According to optPBE-vdW, B substituting for C in Hf2ZnC (P63/mmc) (1 in 8) (remark: doubtful: it includes the strain energy of another functional's geometry) has a substitution energy of 1.3 eV.
According to PET-OMAD-S (machine-learned potential), Ta_Nb in NbMo7 (No. 166) (substitution level 1/4) has a substitution energy of -0.1 eV.
According to HSE06, Si_Sn (site 5 of 5) in Sn5Ge11 (No. 6) (substitution level 1/10) has a substitution energy of -0.1 eV.
According to SevenNet-l3i5 (machine-learned potential), Al_Sn in Ti4CoSn (No. 124) (substitution level 1/4) has a substitution energy of -0.5 eV.
At the r2SCAN+rVV10 level, Au_Pb (3-fold site) in red lead (Pb3O4) (substitution level 1/12) shows a substitution energy of 4.0 eV.
At the r2SCAN level, Ru_Pt in RhPtNiGa (No. 216) (substitution level 1/8) shows a substitution energy of 0.4 eV.
At the LDA level, Li substituting for Ag in PtAgCu8Al2 (P1) (1 in 4) (remark: doubtful: it includes the strain energy of another functional's geometry) shows a substitution energy of -0.5 eV.
At the N12 level, Sb_Si (site 2 of 2) in silica (SiO2) (No. 9) (substitution level 1/12) (remark: doubtful: it includes the strain energy of another functional's geometry) shows a substitution energy of 6.5 eV.
At the r2SCAN level, Ag_Cu in Co7Cu (No. 225) (substitution level 1/4) shows a substitution energy of 1.3 eV.
At the r2SCAN level, Pb_Si in Hf5Si3 (No. 193) (substitution level 1/12) shows a substitution energy of 2.2 eV.
According to PBEsol, F_C in Ti3TaC (No. 12) (substitution level 1/6) has a substitution energy of -1.9 eV.
At the SevenNet-0+D3(BJ) (machine-learned potential) level, Zn_Fe in HfCrFeAl (No. 216) (substitution level 1/8) shows a substitution energy of 0.6 eV.